Calculated properties

LAK ΔSCF on r²SCAN geometries gives an O atom (neighbours Ga at 1.92 Å (which has 4 O), Ga at 1.96 Å (5 O), Zn at 1.99 Å (4 O), In at 2.27 Å (6 O)) in amorphous multicomponent oxide with In, Ga and Zn cations in a mole ratio of 4:1:1 (sample 4, generated by quenching, no defect introduced) (remark: not checked against measurements; a learned potential made the glass) a core-level O 1s binding-energy shift (relative to its element's mean in the defect-free film) of 0.67 eV.
PBEsol ΔSCF on r²SCAN geometries predicts that a F–Mg defect pair (F_O–Mg_Si) in alpha-quartz silicon(IV) oxide [P3221] (charge -1, atom: O with 1 Si at 1.56 Å and 1 Mg at 1.86 Å, 1.9 Å from the defect) (remark: such values missed their lab check) has a core-level O 1s binding-energy shift (relative to the perfect crystal) of -3.19 eV.
r²SCAN ΔSCF predicts that an O atom (bonded to 3 Hf at 1.99 to 2.15 Å; 4.1 Å into the amorphous HfO2 from the electrode's outer plane) in a stack of TiN(001)–amorphous HfO2–TiN(001) junction with O added at an areal density of 5.2 nm⁻² (remark: atoms' shifts narrowly missed their lab check; one small model of the interface; the stack has a lower, rebuilt form; the shift's zero is unsure by a few tenths of an eV) has a core-level O 1s binding-energy shift (relative to the mean line 3 to 5.5 Å from the metal in the amorphous HfO2) of -0.43 eV.
r²SCAN ΔSCF predicts that an O atom (neighbours In at 2.12 Å (which has 5 O), In at 2.15 Å (6 O), In at 2.19 Å (5 O), In at 2.20 Å (5 O)) in amorphous In2O3 (a-In2O3) (sample 4, generated by quenching, no defect introduced) (remark: not checked against measurements; a learned potential made the glass) has a core-level O 1s binding-energy shift (relative to its element's mean in the defect-free film) of 0.50 eV.
r²SCAN ΔSCF predicts that an O atom (of a hydroxyl; neighbours Zn at 1.96 Å (which has 4 O), Zn at 2.01 Å (4 O); H at 0.967 Å; 0.97 Å from the defect) at interstitial H (charge -1; as a hydroxyl; nearest metals Zn at 2.4 Å, Zn at 2.4 Å, Ga at 2.7 Å, In at 3.0 Å and Zn at 3.4 Å) in low-density a-InGaZnO4 (ρ = 5.24 g/cm³) (remark: a learned potential made the glass; metals trap two of the electrons, and in HSE06 such forms are almost never as stable as charge +1; includes a lasting rearrangement of the glass; without the cell's charged background, about 0.2 eV higher per unit of positive charge) has a core-level O 1s binding-energy shift (relative to its element's mean in the defect-free film) of 0.67 eV.
r²SCAN ΔSCF on r²SCAN+rVV10 geometries predicts that an O atom (in CH3O3S; bonded to S, and to Si of the surface) of reacted MeSO3H (split into CH3O3S (on Si) and H (on N)) on amorphous Si3N4 with 4.3 NH2 and 4.3 NH per nm² (coverage 0.86 per nm²) (remark: not checked against measurements; one small patch, and a learned potential made the glass; the surface is metastable, as it has a lower form; other products may be lower) has a core-level O 1s binding-energy shift (relative to O bonded to S in gaseous MeSO3H) of -1.01 eV, an initial-state part of the O 1s shift (relative to O bonded to S in gaseous MeSO3H) of 0.53 eV and a final-state (screening) part of the O 1s shift (relative to O bonded to S in gaseous MeSO3H) of -1.54 eV.
HSE06 ΔSCF gives an O atom (bonded to 2 Si at 1.61 to 1.63 Å with an angle of 139°; 6.5 Å into the amorphous SiO2 from the interface) in a stack of SiO2 on Si(001) (model 4) (remark: atoms' shifts narrowly missed their lab check; one small model of the interface) a core-level O 1s binding-energy shift (relative to the mean line inside the amorphous SiO2) of 0.04 eV.
PBEsol ΔSCF on r²SCAN geometries predicts that an O–O defect pair (O_i–O_i) in cubic yttrium sesquioxide (charge -2, atom: O with 4 Y at 2.16 to 2.23 Å and 6 O at 2.61 to 2.70 Å, part of the defect) (remark: such values missed their lab check) has a core-level O 1s binding-energy shift (relative to the perfect crystal) of -1.20 eV.
r²SCAN ΔSCF on HSE06 geometries gives an O atom (bonded to 1 Si at 1.65 Å, 1 Ga at 1.90 Å and 1 Zn at 2.17 Å; bonded to the added Si; 3.9 Å into the amorphous InGaZn4O7 from the interface) at Si on Zn's site with added H (charge +1; 2.6 Å into the amorphous InGaZn4O7 from the interface) in a stack of bilayer of a-Al2O3 on top of a-InGaZn4O7 (remark: atoms' shifts narrowly missed their lab check; one small model of the interface; includes a wider rearrangement of the stack) a core-level O 1s binding-energy shift (relative to the same atom without the defect) of 2.06 eV.
PBEsol ΔSCF on r²SCAN+rVV10 geometries predicts that an O atom (in Cl2HHfO; bonded to H and Hf, and to Zr of the surface) of the adsorbed product of the step O-HfCl3* + H2O → O-HfCl2(OH)* + HCl (earlier: HfCl4 binds at O-H and loses Cl as HCl) on OH-terminated m-ZrO2(-111) (4.5 bridging OH nm⁻²) (surface coverage 0.75 nm⁻²) (remark: not checked against measurements; the product may have lower forms) has a core-level O 1s binding-energy shift (relative to O bonded to 2 H in gaseous H2O) of -3.90 eV.
LAK ΔSCF on r²SCAN geometries gives an O atom (of a hydroxyl; neighbours Ga at 1.84 Å (which has 4 O), Zn at 2.14 Å (5 O), In at 2.28 Å (4 O); H at 1.026 Å; 1.03 Å from the defect) at interstitial H (charge -1; as a hydroxyl; nearest metals Ga at 2.4 Å, Ga at 2.6 Å, Zn at 2.6 Å, In at 2.7 Å and In at 2.8 Å) in amorphous multicomponent oxide with In, Ga and Zn cations in a mole ratio of 5:1:3 (remark: a learned potential made the glass; it may ionize in a larger cell; metals trap two of the electrons, and in HSE06 such forms are almost never as stable as charge +1; includes a lasting rearrangement of the glass; without the cell's charged background, about 0.2 eV higher per unit of positive charge) a core-level O 1s binding-energy shift (relative to its element's mean in the defect-free film) of 1.92 eV.
r²SCAN ΔSCF on HSE06 geometries predicts that an O atom (bonded to 1 Si at 1.71 Å and 3 Hf at 2.27 to 2.33 Å; 2.0 Å into the amorphous HfO2 from the SiO2/HfO2 interface nearest the channel's upper face) in a stack of film of HfO2 on SiO2-covered Si(001) (remark: atoms' shifts narrowly missed their lab check; one small model of the interface; includes this model's interface dipole) has a core-level O 1s binding-energy shift (relative to the mean line inside the amorphous SiO2 on the channel's upper face) of -0.30 eV.
PBEsol ΔSCF on HSE06 geometries gives an O atom (bonded to 3 Al at 1.75 to 1.85 Å; 1.1 Å into the amorphous Al2O3 from the interface) in a stack of amorphous-Al2O3/β-Ga2O3(-201) stack (remark: atoms' shifts narrowly missed their lab check; one small model of the interface; the glass has partly ordered; includes this model's interface dipole) a core-level O 1s binding-energy shift (relative to the mean line inside the β-Ga2O3) of 0.78 eV, an initial-state part of the O 1s shift (relative to the mean line inside the β-Ga2O3) of -0.25 eV and a final-state (screening) part of the O 1s shift (relative to the mean line inside the β-Ga2O3) of 1.03 eV.
PBEsol ΔSCF on HSE06 geometries predicts that an O atom (bonded to 2 Si at 1.59 Å with an angle of 174°; 3.2 Å from the defect's centre; 2.2 Å into the amorphous SiO2 from the interface) at a Si dangling bond (backed by three C) with added F (charge 0; 0.2 Å into the 4H-SiC from the interface) in a stack of SiO2 on 4H-SiC(11-20) (remark: atoms' shifts narrowly missed their lab check; one small model of the interface) has a core-level O 1s binding-energy shift (relative to the same atom without the defect) of -0.13 eV, an initial-state part of the O 1s shift (relative to the same atom without the defect) of -0.23 eV and a final-state (screening) part of the O 1s shift (relative to the same atom without the defect) of 0.10 eV.
r²SCAN ΔSCF predicts that a Sb dopant on a Hf site (Sb_Hf) in tetragonal hafnium(IV) silicate [I41/amd] (charge -1, atom: O with 1 Si at 1.61 Å, 1 Hf at 2.16 Å and 1 Sb at 2.24 Å, 2.2 Å from the defect) (remark: such values missed their lab check) has a core-level O 1s binding-energy shift (relative to the perfect crystal) of -0.76 eV, an initial-state part of the O 1s shift (relative to the perfect crystal) of -0.60 eV and a final-state (screening) part of the O 1s shift (relative to the perfect crystal) of -0.16 eV.
LAK ΔSCF on r²SCAN geometries predicts that an O atom (neighbours Ga at 1.82 Å (which has 4 O), Ga at 1.87 Å (5 O), Ga at 1.94 Å (5 O); 3.14 Å from the defect) at an O vacancy (charge +2; the missing O was bonded to 3 Ga; nearest metals Ga at 1.8 Å, Ga at 2.2 Å, Ga at 2.4 Å, Ga at 2.4 Å and Ga at 3.2 Å) in amorphous Ga2O3 (a-Ga2O3) (remark: not checked against measurements; a learned potential made the glass; includes a lasting rearrangement of the glass; without the cell's charged background, about 0.2 eV higher per unit of positive charge) has a core-level O 1s binding-energy shift (relative to its element's mean in the defect-free film) of 0.33 eV.